formula	space group	case	theory	remark	surface energy per unit area [J m⁻²]
hexagonal molybdenum mononitride (MoN)	P63/mmc, #194	(11-20) face, 7.1 Å film	SevenNet-l3i5 (machine-learned potential)	-	2.14
monoclinic Ag2CuSn(010) surface	P21/m, #11	6.9 Å film	SevenNet-0 (machine-learned potential)	-	0.65
trigonal CNbV(11-20) surface	P3m1, #156	6.0 Å film	r2SCAN meta-GGA	-	3.30
monoclinic Ge4MnNb(100) surface	C2/m, #12	12.6 Å film	MACE-MPA-0 (machine-learned potential)	-	0.78
ZrRuN2	R-3m	(11-20) surface, 9.9 Å film	DFT (PBEsol)	-	3.07
γ-lithium aluminium oxide(001) surface	-	9.4 Å film	PBEsol+D3	doubtful: it includes the strain energy of another functional's geometry	1.89
rhombohedral C4HfNb2V(11-20) surface	R3m, #160	4.7 Å film	DFT (PBE)	-	3.18
TiCrN2	P4/mmm	(110) surface, 8.3 Å film	DFT (PBEsol)	-	1.40